Computed values

Formula, Symmetry, Theory, Result
SmGdO₂Se, "P3m1, No. 156", r²SCAN, valence-band hole effective mass within the ab plane 0.62 m_e; effective mass of holes in the c direction 3.9 m_e
Ti₅AuGa₂, "I4/mcm, No. 140", r²SCAN, Ti–Ga nearest-neighbor distance 2.65 Å; Ti–Au nearest-neighbor distance 2.79 Å
Li2FeSnO4, C2/c, r2SCAN+U, electric field gradient V_zz at Fe 14.3 ×10²¹ V/m²; η of the EFG at Fe 0.19; electric field gradient V_zz at Sn -9.51 ×10²¹ V/m²; η of the EFG at Sn 0.56
Ba₂Pd₃PtGa₄, "P4̄m2, No. 115", r²SCAN, shear modulus 12.3 GPa; elastic modulus (E) 35.0 GPa; Poisson ratio 0.42; mass per unit volume 8.35 g/cc; hydrostatic bulk modulus 75.4 GPa; universal anisotropic index 25
TaI4, C2/m, r2SCAN+rVV10, average volume per atom 36 Å3/atom
Tl₂Cd₃Br₈, "C2/m, No. 12", r2SCAN+rVV10, average QTAIM atomic volume of Tl 33.3 Å³; average QTAIM atomic volume of Cd 17.1 Å³; average QTAIM atomic volume of Br 36.9 Å³
Sc₂Pt₄AlSi₃, "P4̄m2, No. 115", r²SCAN, ε_2^inter(3 eV) 12; ε_2^inter(5 eV) 7.7
CdSc₃(BO₃)₄, "R32, No. 155", r²SCAN, B–O nearest-neighbor distance 1.37 Å; Sc–O nearest-neighbor distance 2.07 Å; Cd–O nearest-neighbor distance 2.42 Å
C14H32I4P2Se2, P-1, r2SCAN+rVV10, 11 component of the elastic stiffness tensor in Voigt notation 22.3 GPa; 12 component of the elastic stiffness tensor in Voigt notation 5.1 GPa; 13 component of the elastic stiffness tensor in Voigt notation 8.8 GPa; 22 component of the elastic stiffness tensor in Voigt notation 13.5 GPa; 23 component of the elastic stiffness tensor in Voigt notation 7.8 GPa; 33 component of the elastic stiffness tensor in Voigt notation 21.4 GPa
YHfIr, Pnma, r²SCAN, ratio of absorption cross-section to particle volume for a small sphere suspended in water at wavelengths of 400 to 700 nm 14 μm²/μm³; ratio of absorption cross-section to particle volume for a small sphere suspended in water at wavelengths of 700 to 1350 nm 6.9 μm²/μm³
NaCu₂AsS₄, "I4̄2m, No. 121", r²SCAN, ΔE(VB1–VB2) 0.16 eV
Cu₄O(PO₄)₂, "P1̄, No. 2", r²SCAN, ΔE_f -1.5 eV atom⁻¹